Computed values

According to r²SCAN+rVV10, TiMn2B6 [R-3m] (remark: doubtful) has an energy of mixing ΔE$_{mix}$ (reference states: MnB$_2$ and TiB$_2$, both in space group P6/mmm) of 20.26 meV per atom.